{"formula": "the gas-phase dissociation CF3CH2I → CH2ICF2 + F", "case": "parent molecule: 1,1,1-trifluoro-2-iodoethane", "xc": "r²SCAN-D4//ωB97X-D3(BJ)", "remark": "not checked against measurements", "0 K bond dissociation energy [eV]": 4.97}